Relaxed structures from a DFT study of interstitial H near the interface of SiO2 on the polar faces of 4H-SiC (model 3)

They can include metastable forms and reference structures, such as a clean host or a free molecule. Learned potentials proposed many of the starting structures, and made any amorphous part.

A periodic cell (C91H9O62Si119, charge -1), relaxed in r2SCAN:
281
Lattice="11.0972 0 0 -0.4268 11.089 0 -0.2774 0.1456 26.3739" pbc="T T T"
C 4.138 4.495 0.578
C 3.284 7.484 0.565
C 0.05 0.049 0.734
C 8.046 0.779 0.658
C 5.043 1.521 0.684
C 1.97 2.181 0.736
C 10.141 3.008 0.717
C 7.15 3.755 0.672
C 1.165 5.219 0.729
C 6.325 6.703 0.748
C 5.518 9.638 0.661
C 9.309 5.963 0.789
C 0.344 8.17 0.778
C 8.52 8.972 0.814
C 2.427 10.409 0.829
Si 3.729 2.753 1.211
Si 2.881 5.739 1.239
Si 9.783 1.258 1.259
Si 6.753 2.02 1.294
Si 0.738 3.496 1.319
Si 8.86 4.238 1.312
Si 5.861 4.975 1.286
Si 8.039 7.198 1.337
Si 5.019 7.935 1.28
Si 4.202 10.88 1.265
Si -0.093 6.454 1.355
Si 2.043 8.653 1.355
Si 10.24 9.443 1.392
Si 7.184 10.177 1.353
Si 1.636 0.541 1.604
C 3.735 2.761 3.147
C 9.741 1.275 3.189
C 6.74 2.018 3.187
C 0.758 3.498 3.216
C 8.867 4.235 3.208
C 5.871 4.979 3.181
C 2.897 5.73 3.16
C -0.085 6.459 3.241
C 8.027 7.214 3.223
C 5.021 7.939 3.184
C 2.051 8.665 3.247
C 7.176 10.161 3.229
C 4.181 10.887 3.186
C 10.189 9.425 3.272
C 1.626 0.543 3.396
Si 6.313 0.297 3.837
Si 8.451 2.508 3.826
Si 5.449 3.255 3.805
Si 2.471 4.002 3.812
Si 10.577 4.736 3.85
Si 7.587 5.473 3.828
Si 4.595 6.214 3.817
Si 6.733 8.431 3.837
Si 3.755 9.168 3.848
Si 3.356 1.048 3.87
Si 0.323 1.793 3.893
Si 1.624 6.944 3.857
Si 9.738 7.696 3.869
Si 0.78 9.886 3.933
Si 8.891 10.652 3.861
C 6.314 0.296 5.732
C 8.45 2.514 5.727
C 5.455 3.258 5.709
C 2.475 4.003 5.72
C 10.584 4.742 5.746
C 7.589 5.478 5.726
C 4.598 6.219 5.718
C 6.733 8.43 5.734
C 3.752 9.176 5.746
C 3.342 1.048 5.76
C 0.333 1.79 5.775
C 1.624 6.953 5.753
C 9.732 7.697 5.762
C 0.773 9.903 5.808
C 8.881 10.649 5.756
Si 6.737 2.025 6.343
Si 5.877 4.987 6.342
Si 1.623 0.556 6.396
Si 9.726 1.287 6.378
Si 3.754 2.777 6.36
Si 0.77 3.517 6.377
Si 8.875 4.246 6.352
Si 2.9 5.724 6.368
Si -0.083 6.468 6.382
Si 8.019 7.204 6.363
Si 5.026 7.939 6.365
Si 2.053 8.672 6.403
Si 10.156 9.418 6.407
Si 7.169 10.152 6.366
Si 4.185 10.897 6.375
C 6.734 2.026 8.226
C 3.747 2.78 8.243
C 8.882 4.254 8.234
C 5.873 4.993 8.229
C 8.025 7.21 8.248
C 1.618 0.56 8.289
C 9.729 1.286 8.254
C 0.774 3.52 8.266
C 2.895 5.73 8.26
C -0.078 6.481 8.273
C 5.023 7.939 8.255
C 2.047 8.68 8.293
C 10.157 9.425 8.299
C 7.17 10.147 8.254
C 4.177 10.897 8.256
Si 7.163 3.762 8.835
Si -0.095 0.064 8.93
Si 8.021 0.789 8.864
Si 5.017 1.543 8.868
Si 2.054 2.289 8.914
Si 10.159 3.01 8.873
Si 4.165 4.497 8.888
Si 1.192 5.247 8.912
Si 9.311 5.987 8.881
Si 6.319 6.718 8.87
Si 3.32 7.445 8.921
Si 0.341 8.202 8.947
Si 8.455 8.923 8.923
Si 5.459 9.664 8.885
Si 2.472 10.41 8.912
C 8.015 0.782 10.737
C 5.008 1.546 10.748
C 10.158 3.004 10.75
C 7.162 3.77 10.697
C 6.327 6.726 10.749
C -0.102 0.075 10.841
C 2.057 2.299 10.818
C 4.154 4.503 10.782
C 1.184 5.253 10.81
C 9.326 5.996 10.764
C 3.311 7.445 10.827
C 8.466 8.918 10.838
C 5.457 9.66 10.77
C 2.471 10.419 10.802
C 0.346 8.219 10.868
Si 6.732 2.035 11.287
Si 8.883 4.258 11.303
Si 5.877 5.003 11.326
Si 1.621 0.57 11.437
Si 9.681 1.306 11.435
Si 0.752 3.525 11.412
Si 8.033 7.171 11.444
Si 5.033 7.93 11.4
Si 7.167 10.152 11.4
Si 4.187 10.905 11.392
Si 3.773 2.791 11.466
Si 2.878 5.718 11.482
Si -0.079 6.487 11.476
Si 2.064 8.713 11.489
Si 10.161 9.449 11.527
C 6.727 2.021 13.095
C 8.901 4.271 13.114
C 5.851 5.018 13.15
C 1.625 0.603 13.312
C 0.725 3.53 13.286
C 5.038 7.902 13.272
C 7.155 10.134 13.277
C 4.212 10.907 13.271
C 9.632 1.323 13.362
C 3.806 2.8 13.434
C 2.862 5.703 13.434
C -0.061 6.494 13.4
C 8.035 7.13 13.368
C 2.098 8.749 13.404
C 10.168 9.477 13.492
Si 6.341 0.362 13.792
Si 0.267 1.809 13.85
Si 3.377 1.043 13.914
Si 8.293 2.678 13.864
Si 5.655 3.321 13.899
Si 10.511 4.75 13.882
Si 7.544 5.285 13.889
Si 4.616 6.17 13.9
Si 6.749 8.373 13.86
Si 2.407 3.935 14.037
Si 1.652 7.036 14.05
Si 9.722 7.696 14.031
Si 3.869 9.188 13.964
Si 8.795 10.687 14.02
Si 0.832 10.011 14.073
C 7.172 3.75 15.115
O 6.488 0.619 15.404
O 3.459 0.855 15.529
O 0.168 1.858 15.462
O 10.14 4.671 15.483
O 4.729 6.002 15.524
H 9.697 7.655 15.512
O 6.716 8.277 15.483
O 4.258 9.198 15.586
O 2.122 3.634 15.664
O 1.774 7.35 15.651
O 1.058 10.261 15.706
O 8.48 10.735 15.653
H 7.187 3.749 16.201
Si 1.108 2.634 16.526
Si 5.567 8.798 16.509
Si 7.14 11.166 16.49
Si 2.467 0.15 16.608
Si 10.506 4.798 17.06
Si 4.567 6.17 17.129
O 0.499 5.912 17.224
Si 1.668 6.972 17.247
O 1.788 1.435 17.348
O 6.325 10.002 17.282
O 7.943 1.233 17.539
O 0.128 3.422 17.521
O 5.222 7.604 17.528
O 3.042 6.179 17.605
O 5.331 4.946 17.837
O 2.822 10.505 17.784
O 9.273 5.192 18.012
O 1.382 8.106 18.325
O 6.935 3.232 18.948
Si 7.568 1.748 19.015
Si 5.617 4.14 19.204
Si 2.766 10.459 19.418
Si 9.56 5.885 19.484
O 10.599 7.045 19.481
O 4.392 3.179 19.597
O 6.535 0.721 19.742
O 4.102 9.568 19.737
Si 0.52 8.404 19.802
O 8.923 1.797 19.905
H 10.405 9.254 19.893
O 3.273 0.886 20.035
O 8.108 6.392 19.999
O 1.479 9.821 20.054
O 10.173 4.655 20.379
O 5.831 5.187 20.416
O 5.961 7.835 20.642
Si 3.874 2.179 20.766
Si 6.752 6.445 20.844
Si 4.789 8.89 21.022
O 1.119 7.692 21.249
Si 6.243 0.583 21.347
Si 9.002 1.652 21.507
O 5.077 1.637 21.722
O 2.915 3.05 21.735
O 5.484 10.155 21.803
Si 10.303 4.313 21.935
O 3.696 8.127 21.927
O 10.115 0.579 21.974
O 7.589 1.096 22.078
O 2.646 5.726 22.072
O 9.341 3.046 22.231
Si 2.311 7.326 22.233
O 7.12 6.261 22.419
O 0.674 4.015 22.512
Si 2.271 4.249 22.603
O 9.703 5.55 22.774
O 8.763 9.582 23.262
Si 8.311 5.942 23.444
Si 9.522 11.005 23.426
O 1.996 7.617 23.86
O -0.107 10.998 24.104
O 2.754 4.185 24.177
O 8.677 7.236 24.326
Si 8.074 8.7 24.422
O 9.055 0.784 24.462
O 7.879 4.851 24.535
O 6.467 8.59 24.528
O 5.338 4.176 24.596
O 7.141 2.403 24.666
O 4.093 6.418 24.736
O 3.974 9.111 24.659
O 5.978 11.083 24.661
Si 3.165 7.734 25.005
Si 3.948 4.833 25.071
Si 7.616 0.967 25.171
Si 6.8 3.863 25.191
Si 5.398 9.657 25.173
Si 0.835 0.387 25.544
O 1.371 1.964 25.691
O 8.559 9.408 25.789
O 1.762 10.549 25.78
H 4.778 1.648 25.958
H 9.893 3.181 25.992
H 0.83 5.36 26.004
H 6.068 6.849 26.027
H 9.063 6.126 26.075
H 0.067 8.326 26.054

A periodic cell (C91H9O62Si119, charge -1), relaxed in r2SCAN:
281
Lattice="11.0972 0 0 -0.4268 11.089 0 -0.2774 0.1456 26.3739" pbc="T T T"
C 8.026 0.772 0.649
C 4.118 4.487 0.589
C 3.266 7.478 0.574
C 0.026 0.041 0.732
C 5.021 1.512 0.686
C 1.948 2.172 0.735
C 10.12 3.003 0.715
C 7.122 3.739 0.691
C 1.146 5.212 0.729
C 5.499 9.634 0.667
C 9.29 5.963 0.782
C 6.306 6.691 0.758
C 0.33 8.162 0.779
C 8.507 8.942 0.776
C 2.405 10.401 0.829
Si 3.707 2.744 1.212
Si 2.86 5.732 1.243
Si 9.761 1.253 1.253
Si 6.73 2.008 1.298
Si 0.716 3.49 1.317
Si 8.838 4.233 1.305
Si 5.841 4.964 1.296
Si 8.019 7.188 1.341
Si 5.004 7.928 1.285
Si 7.176 10.162 1.328
Si 4.181 10.871 1.266
Si -0.112 6.447 1.352
Si 2.023 8.647 1.359
Si 10.215 9.43 1.378
Si 1.613 0.533 1.602
C 3.714 2.753 3.15
C 9.721 1.268 3.186
C 6.719 2.007 3.191
C 0.738 3.492 3.216
C 8.848 4.23 3.206
C 5.849 4.97 3.19
C 2.876 5.723 3.164
C -0.105 6.452 3.24
C 8.007 7.204 3.227
C 5.001 7.932 3.188
C 7.164 10.148 3.214
C 4.161 10.879 3.187
C 2.031 8.659 3.25
C 10.166 9.416 3.264
C 1.605 0.536 3.395
Si 6.297 0.284 3.83
Si 8.431 2.502 3.823
Si 5.428 3.245 3.807
Si 2.45 3.995 3.812
Si 10.557 4.73 3.848
Si 7.567 5.465 3.829
Si 4.575 6.207 3.82
Si 6.716 8.423 3.835
Si 3.734 9.161 3.848
Si 3.336 1.041 3.87
Si 0.302 1.787 3.891
Si 1.603 6.937 3.858
Si 9.717 7.689 3.867
Si 0.757 9.879 3.928
Si 8.872 10.644 3.855
C 6.294 0.288 5.729
C 8.429 2.509 5.726
C 5.433 3.251 5.711
C 2.454 3.998 5.722
C 10.564 4.737 5.746
C 7.569 5.471 5.728
C 4.577 6.213 5.721
C 6.713 8.425 5.733
C 3.731 9.17 5.748
C 3.321 1.042 5.76
C 0.312 1.785 5.775
C 1.603 6.948 5.755
C 9.712 7.692 5.761
C 0.751 9.898 5.806
C 8.861 10.644 5.753
Si 6.716 2.018 6.34
Si 5.857 4.981 6.342
Si 1.602 0.551 6.395
Si 9.705 1.282 6.375
Si 3.732 2.771 6.36
Si 0.749 3.512 6.377
Si 8.855 4.24 6.351
Si 2.878 5.719 6.368
Si -0.104 6.462 6.383
Si 7.999 7.197 6.361
Si 5.005 7.933 6.364
Si 2.032 8.667 6.402
Si 10.134 9.413 6.404
Si 7.149 10.145 6.363
Si 4.164 10.891 6.374
C 6.712 2.021 8.225
C 3.723 2.775 8.245
C 8.863 4.251 8.235
C 5.853 4.987 8.231
C 8.005 7.205 8.248
C 1.596 0.557 8.291
C 9.707 1.283 8.253
C 0.752 3.517 8.269
C 2.873 5.726 8.262
C -0.1 6.477 8.276
C 5.001 7.935 8.255
C 2.026 8.677 8.294
C 10.136 9.421 8.297
C 7.148 10.142 8.252
C 4.154 10.894 8.258
Si 7.147 3.757 8.834
Si 10.979 0.061 8.928
Si 7.999 0.785 8.859
Si 4.994 1.541 8.867
Si 2.03 2.287 8.917
Si 10.137 3.007 8.875
Si 4.143 4.493 8.886
Si 1.171 5.243 8.914
Si 9.29 5.982 8.883
Si 6.299 6.715 8.867
Si 3.297 7.442 8.921
Si 0.32 8.198 8.946
Si 8.433 8.918 8.919
Si 5.435 9.66 8.882
Si 2.448 10.406 8.914
C 7.991 0.779 10.731
C 7.151 3.765 10.698
C 6.306 6.724 10.746
C 10.97 0.074 10.838
C 4.982 1.546 10.75
C 2.03 2.3 10.827
C 10.136 3.003 10.755
C 4.134 4.499 10.78
C 1.164 5.252 10.815
C 9.307 5.992 10.77
C 3.287 7.443 10.832
C 8.443 8.914 10.833
C 5.43 9.659 10.767
C 2.442 10.418 10.808
C 0.324 8.218 10.868
Si 6.71 2.033 11.283
Si 8.869 4.257 11.321
Si 5.862 4.996 11.311
Si 1.592 0.572 11.442
Si 9.654 1.303 11.429
Si 0.724 3.53 11.422
Si 8.011 7.169 11.443
Si 5.011 7.928 11.398
Si 7.141 10.149 11.389
Si 4.159 10.904 11.39
Si 3.748 2.791 11.47
Si 2.862 5.713 11.482
Si -0.098 6.487 11.478
Si 2.038 8.709 11.496
Si 10.136 9.448 11.518
C 6.703 2.019 13.09
C 8.894 4.274 13.143
C 5.843 5.005 13.125
C 1.589 0.611 13.323
C 0.691 3.543 13.302
C 5.015 7.899 13.271
C 7.126 10.13 13.261
C 4.178 10.908 13.269
C 9.599 1.318 13.351
C 3.777 2.802 13.447
C 2.855 5.696 13.439
C -0.073 6.506 13.403
C 8.014 7.129 13.369
C 2.069 8.745 13.427
C 10.141 9.479 13.478
Si 6.311 0.357 13.775
Si 3.345 1.046 13.919
Si 0.222 1.82 13.852
Si 8.268 2.672 13.868
Si 5.634 3.32 13.894
Si 10.492 4.782 13.927
Si 7.52 5.282 13.892
Si 4.623 6.155 13.884
Si 6.727 8.374 13.853
Si 2.373 3.937 14.05
Si 1.647 7.02 14.049
Si 9.702 7.705 14.027
Si 3.845 9.189 13.965
Si 8.764 10.681 14.002
Si 0.793 10.015 14.071
C 7.146 3.745 15.114
O 6.443 0.595 15.384
O 3.402 0.87 15.539
O 0.059 1.911 15.462
O 4.851 5.932 15.487
H 9.684 7.683 15.509
O 6.694 8.289 15.474
O 10.161 4.857 15.557
O 4.224 9.207 15.585
O 8.446 10.704 15.631
O 2.032 3.663 15.678
O 1.808 7.236 15.675
O 0.992 10.273 15.712
H 7.144 3.74 16.199
Si 0.987 2.686 16.534
Si 5.536 8.791 16.499
Si 7.106 11.154 16.461
Si 2.379 0.196 16.6
Si 4.717 6.06 17.099
Si 10.483 4.93 17.159
Si 1.879 6.779 17.236
O 1.677 1.475 17.332
O 6.291 10 17.275
O 7.937 1.277 17.428
O -0.007 3.47 17.535
O 0.582 5.918 17.461
O 3.173 5.865 17.49
O 5.157 7.576 17.469
O 5.547 4.901 17.82
O 2.703 10.56 17.807
O 9.337 5.513 18.138
O 1.843 7.882 18.411
Si 7.664 1.745 18.941
O 7.126 3.261 19.02
Si 5.794 4.177 19.264
O 10.527 7.676 19.439
Si 2.579 10.573 19.43
O 6.607 0.713 19.617
O 4.586 3.131 19.597
Si 9.551 6.355 19.561
O 9.068 1.633 19.749
Si 0.924 8.242 19.718
O 1.158 9.857 19.835
O 3.836 9.689 19.907
O 3.055 0.994 20.036
O 8.117 6.878 20.014
O 5.729 7.766 20.183
O 5.935 5.276 20.399
O 10.319 5.313 20.559
Si 3.962 2.155 20.734
Si 4.837 8.869 20.899
Si 6.783 6.608 20.983
O 1.407 7.629 21.148
Si 6.37 0.516 21.221
Si 9.12 1.666 21.361
O 5.086 1.4 21.622
O 5.738 10.055 21.609
O 3.178 3.067 21.799
O 7.666 1.193 21.934
O 9.538 3.123 21.857
Si 10.463 4.444 21.912
O 10.158 0.589 21.977
O 3.859 8.184 22.014
O 7.68 5.515 22.077
O 2.881 5.724 22.08
O 0.879 4.006 22.215
H 6.594 7.438 22.216
Si 2.541 7.301 22.258
Si 2.425 4.252 22.568
O 10.026 5.278 23.223
O 8.716 9.608 23.24
Si 8.477 5.716 23.416
Si 9.49 11.014 23.421
O 2.048 7.6 23.823
O 8.609 7.189 24.065
O -0.141 10.98 24.111
O 2.739 4.207 24.185
Si 8.044 8.635 24.346
O 9.031 0.804 24.452
O 5.325 4.178 24.605
O 6.445 8.57 24.57
O 5.971 11.069 24.646
O 7.103 2.402 24.657
O 7.888 4.865 24.66
O 3.951 9.126 24.687
O 4.103 6.423 24.768
Si 3.171 7.736 25.025
Si 3.942 4.836 25.088
Si 7.59 0.972 25.16
Si 6.784 3.861 25.209
Si 5.389 9.652 25.183
Si 0.809 0.376 25.544
O 1.35 1.953 25.689
O 8.6 9.265 25.744
O 1.736 10.538 25.781
H 4.758 1.64 25.961
H 9.874 3.184 25.99
H 0.808 5.352 26.004
H 6.057 6.836 26.038
H 9.037 6.13 26.066
H 0.053 8.316 26.055

A periodic cell (C91H9O62Si119, charge +1), relaxed in HSE06:
281
Lattice="11.0972 0 0 -0.4268 11.089 0 -0.2774 0.1456 26.3739" pbc="T T T"
C 4.128 4.484 0.623
C 3.281 7.474 0.607
C 8.04 0.776 0.684
C 5.036 1.515 0.72
C 10.137 3.003 0.749
C 7.143 3.752 0.693
C 5.516 9.633 0.694
C 0.045 0.044 0.765
C 1.965 2.173 0.766
C 1.161 5.21 0.765
C 9.304 5.958 0.811
C 6.32 6.699 0.779
C 0.341 8.162 0.812
C 8.521 8.971 0.831
C 2.418 10.401 0.847
Si 9.78 1.255 1.296
Si 6.744 2.016 1.329
Si 3.721 2.739 1.259
Si 8.858 4.233 1.342
Si 5.856 4.971 1.323
Si 2.872 5.729 1.287
Si 5.019 7.929 1.323
Si 4.193 10.874 1.301
Si 0.735 3.487 1.36
Si -0.097 6.446 1.39
Si 8.037 7.194 1.368
Si 2.036 8.65 1.394
Si 10.239 9.436 1.428
Si 7.184 10.171 1.386
Si 1.634 0.535 1.641
C 9.738 1.265 3.215
C 6.737 2.011 3.214
C 3.731 2.751 3.182
C 0.756 3.488 3.248
C 8.864 4.227 3.232
C 5.868 4.969 3.209
C 2.895 5.72 3.194
C 8.026 7.206 3.248
C 5.018 7.931 3.215
C 4.178 10.877 3.213
C -0.088 6.449 3.27
C 2.05 8.656 3.277
C 10.186 9.416 3.301
C 7.175 10.152 3.255
C 1.624 0.533 3.429
Si 5.446 3.245 3.834
Si 2.468 3.991 3.845
Si 4.593 6.205 3.847
Si 6.31 0.287 3.862
Si 3.355 1.038 3.901
Si 0.321 1.783 3.922
Si 8.449 2.499 3.852
Si 10.575 4.726 3.877
Si 7.586 5.465 3.853
Si 1.62 6.934 3.887
Si 9.736 7.686 3.896
Si 6.732 8.422 3.864
Si 3.752 9.159 3.877
Si 8.889 10.642 3.888
Si 0.778 9.875 3.962
C 8.449 2.502 5.748
C 5.455 3.247 5.732
C 2.475 3.991 5.746
C 7.589 5.466 5.747
C 4.599 6.207 5.742
C 6.313 0.284 5.753
C 3.342 1.036 5.785
C 0.333 1.778 5.799
C 10.584 4.73 5.769
C 1.624 6.941 5.778
C 9.732 7.686 5.784
C 6.733 8.418 5.755
C 3.752 9.164 5.77
C 0.774 9.891 5.833
C 8.881 10.638 5.778
Si 1.624 0.544 6.416
Si 9.726 1.275 6.394
Si 6.736 2.013 6.36
Si 3.754 2.765 6.38
Si 0.771 3.505 6.397
Si 8.876 4.234 6.369
Si 5.878 4.975 6.361
Si 2.9 5.712 6.388
Si -0.083 6.455 6.401
Si 8.02 7.19 6.379
Si 5.026 7.926 6.383
Si 2.054 8.659 6.423
Si 10.156 9.405 6.424
Si 7.169 10.139 6.381
Si 4.184 10.884 6.394
C 6.735 2.01 8.242
C 5.877 4.977 8.248
C 1.62 0.545 8.309
C 9.731 1.272 8.269
C 3.748 2.764 8.261
C 0.777 3.505 8.286
C 8.886 4.24 8.251
C 2.898 5.716 8.279
C -0.076 6.466 8.292
C 8.027 7.194 8.263
C 5.024 7.924 8.272
C 2.051 8.665 8.312
C 10.16 9.41 8.314
C 7.171 10.131 8.269
C 4.177 10.882 8.276
Si 7.17 3.745 8.842
Si -0.093 0.049 8.937
Si 8.023 0.774 8.866
Si 5.018 1.528 8.878
Si 2.055 2.274 8.927
Si 10.162 2.995 8.882
Si 4.167 4.48 8.897
Si 1.196 5.231 8.923
Si 9.313 5.972 8.891
Si 6.323 6.704 8.878
Si 3.322 7.429 8.934
Si 8.458 8.905 8.927
Si 5.459 9.648 8.892
Si 2.472 10.393 8.925
Si 0.345 8.187 8.954
C 8.018 0.764 10.738
C 7.176 3.749 10.707
C 5.008 1.528 10.763
C 2.06 2.282 10.836
C 10.164 2.987 10.762
C 4.159 4.482 10.792
C 1.192 5.236 10.824
C 9.332 5.979 10.779
C 6.332 6.71 10.758
C 3.316 7.426 10.848
C 8.471 8.896 10.842
C 5.457 9.643 10.778
C 2.469 10.398 10.82
C -0.527 11.147 10.848
C 0.353 8.203 10.874
Si 6.736 2.015 11.28
Si 8.896 4.241 11.312
Si 5.888 4.979 11.309
Si 1.621 0.553 11.441
Si 9.682 1.288 11.426
Si 0.755 3.51 11.416
Si 8.036 7.153 11.447
Si 5.04 7.914 11.4
Si 7.171 10.133 11.38
Si 4.184 10.884 11.391
Si 3.775 2.772 11.473
Si 2.888 5.696 11.486
Si -0.071 6.473 11.47
Si 2.065 8.689 11.5
Si 10.165 9.43 11.514
C 6.732 1.995 13.093
C 8.925 4.255 13.136
C 5.871 4.986 13.126
C 1.623 0.587 13.327
C 0.727 3.517 13.299
C 5.048 7.885 13.284
C 7.161 10.113 13.254
C 4.205 10.88 13.279
C 9.626 1.301 13.355
C -0.045 6.488 13.391
C 8.037 7.108 13.387
C 2.097 8.719 13.443
C 3.812 2.779 13.458
C 2.885 5.675 13.455
C 10.173 9.456 13.475
Si 6.34 0.329 13.751
Si 0.256 1.794 13.839
Si 6.759 8.367 13.85
Si 3.375 1.022 13.919
Si 8.3 2.655 13.851
Si 5.663 3.299 13.884
Si 10.533 4.761 13.888
Si 7.552 5.261 13.879
Si 4.655 6.14 13.868
Si 2.405 3.91 14.046
Si 1.665 6.993 14.048
Si 9.733 7.682 14.02
Si 3.868 9.163 13.969
Si 8.803 10.657 13.976
Si 0.821 9.991 14.065
C 7.178 3.724 15.1
O 6.458 0.521 15.382
O 3.435 0.834 15.546
O 0.106 1.854 15.453
O 10.242 4.837 15.524
O 4.91 5.965 15.485
H 9.722 7.662 15.503
O 6.735 8.368 15.491
O 4.231 9.155 15.616
O 8.489 10.654 15.627
O 2.062 3.628 15.683
O 1.78 7.183 15.694
O 1.018 10.239 15.716
H 7.181 3.73 16.184
Si 7.143 11.082 16.404
Si 1.025 2.637 16.515
Si 5.549 8.773 16.502
Si 2.4 0.163 16.585
Si 10.546 4.873 17.103
Si 4.755 6.063 17.072
Si 1.89 6.739 17.241
O 1.713 1.438 17.339
O 6.282 10.008 17.344
O 7.959 1.195 17.414
O 0.005 3.407 17.511
O 0.635 5.833 17.539
O 3.227 5.888 17.5
O 5.257 7.551 17.517
O 5.561 4.875 17.811
O 2.723 10.522 17.813
O 9.351 5.476 18.026
O 1.848 7.824 18.448
Si 7.742 1.705 18.884
H 6.012 10.864 18.961
O 7.006 3.097 19.054
Si 5.717 4.092 19.204
Si 9.634 6.259 19.442
O 10.512 7.639 19.428
Si 2.579 10.516 19.419
O 6.65 0.522 19.579
O 4.45 3.16 19.579
O 9.076 1.576 19.746
Si 0.92 8.18 19.737
O 3.909 9.674 19.901
O 1.193 9.789 19.871
O 3.037 0.931 20.044
O 8.171 6.667 19.982
O 6.014 5.159 20.367
O 10.412 5.173 20.372
O 5.857 7.805 20.513
Si 3.826 2.174 20.713
Si 6.793 6.511 20.796
Si 4.769 8.88 21.03
O 1.338 7.582 21.192
Si 6.299 0.525 21.314
Si 9.121 1.661 21.367
O 5.063 1.488 21.524
O 5.649 10.091 21.715
O 7.615 1.241 21.844
O 2.984 3.04 21.764
O 9.468 3.15 21.796
Si 10.389 4.477 21.826
O 10.121 0.593 22.003
O 3.77 8.146 22.026
O 2.813 5.691 22.108
Si 2.45 7.257 22.325
O 0.736 4.109 22.411
O 7.152 6.354 22.362
Si 2.33 4.24 22.638
O 9.668 5.503 22.814
O 8.77 9.601 23.286
Si 8.277 5.96 23.45
Si 9.509 11.028 23.474
O 2.025 7.588 23.879
O -0.123 11.045 24.137
O 2.727 4.165 24.212
O 8.677 7.247 24.313
O 8.996 0.818 24.432
O 7.773 4.874 24.497
O 6.47 8.607 24.537
Si 8.076 8.711 24.451
O 5.287 4.126 24.626
O 7.12 2.405 24.674
O 3.982 9.083 24.695
O 5.96 11.081 24.672
O 4.07 6.386 24.771
Si 3.924 4.806 25.135
Si 3.177 7.716 25.08
Si 7.584 0.975 25.213
Si 6.76 3.857 25.219
Si 5.398 9.652 25.22
Si 0.834 0.392 25.594
O 1.376 1.96 25.738
O 8.554 9.404 25.817
O 1.752 10.545 25.811
H 4.763 1.644 25.996
H 9.896 3.174 26.026
H 0.828 5.35 26.042
H 9.062 6.121 26.097
H 6.06 6.845 26.058
H 0.063 8.319 26.089
